Formula  Symmetry  Case  Functional  Remark  Result
θ-Al2O3  C2/m  Si on Al's site next to Si on Al's site, charge -1, spin 1/2, on the Al site with 4 O at a mean 1.77 Å and the Al site with 6 O at a mean 1.93 Å, about Cs symmetry, nucleus: Al with 4 O at 1.77 to 1.82 Å, 2.72 Å from the atom with the most spin, mean of 2 alike  DFT-HSE06  this charge is never the stable one; the isotropic part lacks core polarization  ²⁷Al isotropic hyperfine coupling constant 76.2 MHz; ²⁷Al anisotropic hyperfine constant b (A∥ = a + 2b) 11.7 MHz
zinc-blende CdTe  F-43m  substitutional copper on the cadmium site (CuCd), net spin moment: 1 μB for charge 0, 0 μB for charge -1  HISS  such barriers missed their lab check, and real ones can be far lower  classical e⁻ capture barrier (CCD curve crossing, q_initial = 0) 2.40 eV
biaxially strained (+1.5%) clean Si(001)-(2×1)  -  reaction Bi (second layer) + Si (top layer) → Bi (top layer) + Si (second layer) (direct exchange between the top two layers; the two bonded atoms swap places directly, with no adatom or vacancy to help), 2.44 nm² slab cell  rev-vdW-DF2//r2SCAN+rVV10  not checked against measurements; a bare dimer is flat rather than buckled in some state; on this stretched face a flat dimer may be lower  reaction energy ΔE -1.18 eV; reaction energy for forming the product at the most favorable site found -1.36 eV
ordered Hf0.5Zr0.5O2  Pc  substitutional carbon on the oxygen site next to substitutional strontium on the hafnium site (CO–SrHf), polar orthorhombic phase, alternating Hf and Zr (001) planes, -2 charge state, 4-fold coordinated O site, C1 symmetry  HSE06 at r2SCAN's lattice  -  d(C–O) at the defect 1.552 angstrom
Ta(110) with 0.8 Cl/nm² on the terrace  -  etch step *TaCl2 + *Cl → TaCl3(g) (the Ta is an adatom, and takes Cl from the terrace), lateral cell area of 1.23 nm²  r2SCAN+rVV10  not checked against measurements; a higher saddle may lie on the way; the saddle may be that of another motion  E_act 0.78 eV; overall activation energy with desorption included, taken as the largest climb from any state to a later one 5.76 eV
the gas-phase ligand exchange WHCl5 + BH3 → WH2Cl4 + BH2Cl  -  -  r2SCAN-D4//ωB97X-D3(BJ)  not checked against measurements  enthalpy of reaction at 298 K -59.5 kJ/mol
amorphous In-Ga-Zn oxide (In:Ga:Zn = 5:1:6)  -  O atom (neighbours Zn at 2.01 Å (which has 5 O), In at 2.13 Å (5 O), In at 2.15 Å (6 O), In at 2.55 Å (5 O)), defect-free, quenched sample 6, 1 eV broadening, energy scale calibrated to ZnO's measured peak  LAK with a full core hole on r2SCAN geometries  not checked against measurements; a learned potential made the glass  O K-edge XANES peak height (absolute cross section, peak 1 of 3) 1.26 Mb; O K-edge absorption cross section at the 2nd of 3 peaks 0.83 Mb; oxygen K-edge X-ray absorption cross section at peak 3 of 3 0.62 Mb
Rh(cod)Cp adsorbed on Rh(211) precovered with 7.9 O per nm²  -  1.78 nm² cell, cod: 1,5-cyclooctadiene  rev-vdW-DF2  -  total net Bader charge summed over the adsorbate atoms 0.20 e; ΔΦ (after minus before adsorption) -0.93 eV; highest-frequency harmonic mode of the adsorbate 3074 1/cm
W  Im-3m  Br randomly substituted for W, defect-to-lattice-site ratio 3.0:100  LDA on PBEsol geometries  -  Fermi-level DOS per atom 0.44 states/(eV atom)
[Mn(SO4)(H2O)5]+ in water  -  octahedral, quintet, ligand bound by 1 sulfuryl O; ligand, in any protonation state: sulfate  B3LYP-D4/C-PCM with no outer waters  -  bond length r(O-H) at the H bearing the most positive charge 0.975 angstrom; E_ZPE 374.1 kJ/mol; CN_Mn 6
the aqueous cleavage of the Si-H bond of SiH2(NH2)-H (a cluster model of hydrogen-rich nitride or polysilazane) by water  -  3 further explicit waters, in pure water, associative path  r2SCAN-D4/SMD//B3LYP-D4  this method missed its lab check; the change with temperature is unreliable; probably overstates the barrier, as another protonated group would leave first  common logarithm of the transition-state theory (TST) rate per bond per second in pure water at 80 °C 1.0; common logarithm of the transition-state theory (TST) rate per bond per second in pure water at 160 °C 2.9
Si2N2O on (001)-oriented Si  -  O atom (bonded to 2 Si at 1.59 to 1.66 Å with an angle of 167°; 2.6 Å from the defect's centre; 0.3 Å into the amorphous Si2N2O from the interface) at an O vacancy (charge 0; 0.1 Å into the Si from the interface) in a stack  HSE06 ΔSCF  atoms' shifts narrowly missed their lab check; one small model of the interface  O 1s CLS vs. mean BE inside defect-free a-Si2N2O 0.09 eV
amorphous InGaZnO_x (In/Ga/Zn molar ratio 4/1/1)  -  In atom (bonded to 6 O at 2.13 to 2.24 Å), defect-free quenched configuration #6  LAK on r2SCAN geometries  such values missed their lab check, which had only other elements; a learned potential made the glass  nuclear quadrupole interaction constant C_Q(¹¹⁵In) 166 MHz
surface step TiCl* + H* → Ti* + HCl* on Ti5Si3(0001) terminated by both Si and Ti  -  -  harmonic transition-state theory on rev-vdW-DF2  this method missed its lab check on barriers; the program warned about an electronic state; the path's real top is probably higher; probably too high; only an estimate, as no saddle converged  log10 of the forward rate constant in site⁻¹ s⁻¹ at 200 °C and unit coverages -21.8; log10 of the forward rate constant in site⁻¹ s⁻¹ at 300 °C and unit coverages -15.3; log10 of the forward rate constant in site⁻¹ s⁻¹ at 400 °C and unit coverages -10.7; base-10 logarithm of the per-site reverse rate constant in s⁻¹ at 300 °C and unit coverages 12.5
Ru2Al3  I4/mmm  Rh migration by the vacancy mechanism, on Ru's site, paired with a vacancy of Ru  DFT-r2SCAN  not checked against measurements  Eb(solute–vacancy), with Eb > 0 for attraction 0.07 eV
amorphous Ga-Zn-O with Ga:Zn = 5:1  -  O atom (bonded to 3 Ga; 2.58 Å from the defect) at interstitial H (charge -1; as a hydroxyl; nearest metals Zn at 2.5 Å, Ga at 2.5 Å, Zn at 2.6 Å, Ga at 2.8 Å and Ga at 3.0 Å)  DFT-r2SCAN  not checked against measurements; a learned potential made the glass; metals trap two of the electrons; without the cell's charged background, about 0.2 eV higher per unit of positive charge; with the core hole its sign may differ  initial-state ΔBE(O 1s) vs. the O mean in the defect-free film 0.33 eV; initial-state oxygen 1s core-electron binding energy minus that of the same atom without the defect 0.08 eV
monoclinic ZrO2  P21/c  Al on Zr's site next to Cl on O's site, charge 0, on the O site with 3 Zr at 2.05 to 2.16 Å, atom: Cl with 1 Al at 2.30 Å, 2 Zr at 2.50 to 2.53 Å and 7 O at 2.71 to 2.96 Å, part of the defect  HSE06 ΔSCF on r2SCAN geometries  such values missed their lab check, which had only other elements  ΔEB(Cl 2p) relative to Cl_O (q = +1) -0.44 eV
YAl3N4  Cm  substitutional rhenium on the yttrium site (ReY), chemically ordered alloy  r2SCAN with HSE06 band edges  spin-orbit coupling matters here, and is left out; less sure for a partly filled d or f shell; a charge may not be stable; an unsure finite-size correction; the carriers may be the host's own; the host's gap may be too narrow  trap level Et − Ev (+4/+3) 0.28 eV; trap depth Ec − Et (+4/+3) 3.43 eV
zinc blende ZnO with S on 4.17% of the anion sites  -  supercell of Zn48O46S2, σij = 0 for all components  DFT-r2SCAN  not checked against measurements  unit-cell parameter a 4.585 angstrom
amorphous In-Zn oxide (In:Zn = 5:1)  -  O atom (bonded to 4 In at 2.09 to 2.34 Å), defect-free, quenched sample 3  LAK on r2SCAN geometries  such values missed their lab check; a learned potential made the glass  ¹⁷O quadrupolar coupling constant C_Q 2.51 MHz
monoclinic HfO2  P2_1/c  substitutional barium on the hafnium site next to an oxygen monovacancy (BaHf–VO), O site, CN = 3 (Hf), d_avg = 2.08 Å, M = 0 μB (q = -2), 1 μB (q = -3)  DFT-HSE06  the host also self-traps holes; such energies were too low in their lab check  vertical emission energy for radiative hole capture at charge state -3 4.80 eV
diffusion of ruthenium along the Σ3 (112)[1-10] symmetrical tilt grain boundary in face-centered cubic copper  -  -  DFT-r2SCAN  this method missed its lab check  E(substitutional Ru) − E(most stable Ru state there) 0.00 eV; excess energy of the Ru_Cu–V_Cu defect complex over the most favorable Ru state there 0.75 eV; relative energy of the Ru interstitial or interstitialcy, referenced to the most stable Ru state there 1.23 eV
Cl-terminated Si0.5Ge0.5(100)-(2×1) with one Cl per dimer atom  -  etch step (*Si)GeCl3 + *Si-Cl → *Si-*Si + GeCl4(g), where the two that stay were already bonded before the step (GeCl4 leaving, with a neighbour's Cl; once the site has reacted with 2 HCl), at the Ge atom initially coordinated to three Cl at 2.15, 2.16 and 2.16 Å and one Si at 2.45 Å, breaking the 2.45 Å bond, 1.22 nm² supercell  r2SCAN+rVV10  includes the strain of a crowded layer; may include the relief of strain in an etched pit; one random arrangement of the alloy  dipole moment change Δμz per cell (z pointing out of the surface, after minus before the step, any volatile product removed) 0.04 e Å
single adatom of Fe on a one-layer-thick WS2 sheet  -  -  rev-vdW-DF2  the same calculation in r2SCAN+rVV10 missed its lab check on metal adatoms  E_ads (vs. isolated atom, negative = bound) -1.953 eV
CO adsorbed on tetragonal SrTiO3(001) with a hydroxylated SrO termination carrying 3.3 OH shared between two Sr atoms and 3.3 lattice OH per square nanometre  -  adsorbed without dissociation, 0.83/nm²  r2SCAN+rVV10  the real surface's reconstruction is left out; the surface is metastable, as it has a lower form; a bond of the surface opens  q_ads (Bader, net) -0.26 e; VL shift upon adsorption 0.72 eV
the aqueous cleavage of the Si-Si bond of Si(OH)3-SiH2CH3 (a cluster model of carbon-doped silicon) by water  -  3 further explicit waters, in pure water, an alternative to the lowest path found, associative path  LC-ωPBE-D3(BJ)/SMD//B3LYP-D4  this method missed its lab check  effective activation Gibbs energy at 25 °C (maximum rise above the lowest preceding minimum, reactants included) 141.1 kJ/mol
amorphous In-Ga-Zn oxide (In:Ga:Zn = 1:4:1)  -  H atom (neighbours Ga at 1.56 Å (which has 3 O); nearest O at 2.66 and 2.74 Å; H at 2.25 Å) at an O vacancy holding two H (charge 0; as two H on metals; the missing O was bonded to 1 In, 1 Ga and 1 Zn; nearest metals Ga at 1.7 Å, Zn at 2.1 Å, In at 2.3 Å, Ga at 3.3 Å and Ga at 3.7 Å)  DFT-r2SCAN  such values missed their lab check, which had only other elements; a learned potential made the glass  ²H quadrupole coupling constant C_Q 0.071 MHz; quadrupole asymmetry parameter η 0.14
H at an O vacancy site in amorphous Sn Zn oxide with Sn and Zn in the atomic ratio 1:1  -  total charge +1, r(Sn–H) = 1.74 Å, r(H···O) = 2.65 Å to the nearest O  DFT-r2SCAN  a learned potential made the glass; this method's wavenumbers just missed their lab check  highest-frequency H vibrational mode (harmonic) 1753 1/cm; Bader charge of H -0.37 e
α-cristobalite SiO2(101) surface with 4.9 single silanol groups per nm²  -  Ga atom (in C2H6GaO3; bonded to O and C, and to 2 O of the surface) of the adsorbed product of the step O-GaMe2* + O3 → O-GaMe(OOOMe)* (earlier: GaMe3 binds at O-H and loses Me as CH4), surface coverage 0.61 nm⁻²  r2SCAN ΔSCF on r2SCAN+rVV10 geometries  its lab check passed, but had no case like this; its calibration, in a metal, may not carry over; the product may have lower forms  EB(Ga 2p3/2) (adsorbate-free surface E_vac = 0, calibrated to one experimental line) 1123.49 eV
O vacancy near the amorphous ZrO2/amorphous SiO2 interface  -  within non-crystalline ZrO2, 0.3 Å from interface no. 1  DFT-HSE06  one site in one model; a lower structure may be missing; this method missed its lab check  (+2/0) charge transition level above the VBM of amorphous ZrO2 3.30 eV
Ti(N(CH3)2)2Cl2 adsorbed on Al-terminated Al3Ti(110) precovered with 7.1 CH3 per nm²  -  simulation cell of 1.4 nm² in the surface plane  r2SCAN+rVV10//rev-vdW-DF2  the same calculation in rev-vdW-DF2 missed its lab check on clean surfaces; an adsorbed state may be short-lived; the layer has a lower arrangement that the search missed; the layer is metastable; it binds differently on the clean surface  adsorption energy relative to that on the clean surface (positive = destabilized) 1.80 eV
clean (010) surface of β-Ga2O3  -  C atom (bonded to O and 2 C, and to O of the surface) of intact adsorbed hexafluoroacetylacetone (enol), surface coverage 0.73 nm⁻²  r2SCAN on r2SCAN+rVV10 geometries  the surface is metastable, as it has a lower form; at best metastable, as a reacted form is lower; a bond of the surface opens  C Bader charge (ground state) 1.17 e; Bader charge on C in the core-hole state, including the charge of the hole 0.02 e; increase in the adsorbate's Bader electron population with the core hole (an overestimate of the charge transfer) 0.69